Simulation summary

* Hf2Al (I4/mmm): DFT (LDA) elastic tensor component C13 122.3 GPa, elastic tensor component C33 132.2 GPa, elastic tensor component C44 118.0 GPa, Hill-averaged Poisson ratio 0.352, polycrystalline longitudinal elastic wave velocity vl 4.006 km/s, transverse wave speed cT in a polycrystalline solid 1.917 km/s
* La2PtZnN (P4/mmm): PET-OMat-S (machine-learned potential) E_f -0.83 eV/atom